Simulation summary

ReTi$_2$Zr$_6$ (space group C2/m), (11-3) facet by r2SCAN -> workfunction 4.19 eV
PdBa$_2$ (space group I4$_1$/amd) by r²SCAN, for the best-conducting or the mean polarisation (remark: above a zero of ε1 at 0.61 eV that is too damped to count) -> energy ħω_pl of the lowest plasma resonance (highest-conductivity or mean polarisation) 6.39 eV
Cd4AsPI2 (space group Pc), temperature: 300 by r²SCAN+rVV10 -> largest principal value of the r2SCAN BTE lattice thermal conductivity tensor at 300 K 0.51 W/m·K, κ$_L$ (avg., isotopically pure, 300 K, r2SCAN-BTE) 0.47 W/m·K, relative weight of four-phonon processes in the scattering of heat-conducting phonons at 300 K (r2SCAN Boltzmann transport) 32.0 %, thermal-conductivity-weighted median phonon mean free path at 300 K from r2SCAN BTE calculations 12.2 nm, a-axis lattice thermal conductivity at 300 K (r2SCAN, phonon BTE) 0.49 W/m·K, b-axis lattice thermal conductivity at 300 K from the Boltzmann transport equation with r2SCAN 0.42 W/m·K
InAuNb$_9$ (space group I4mm) by r2SCAN -> volume per atom 18.3 Å³/atom